Task: estimate the HSE06 result for a C atom (bonded to 4 Si at 1.87 to 1.94 Å; 1.4 Å into the 4H-SiC from the interface at the Si face (0001) of 4H-SiC) in a stack of nitrided SiO2 film on the polar 4H-SiC surfaces (remark: one small model of the interface).
Answer: net charge on C from ground-state IAO population analysis -1.07 e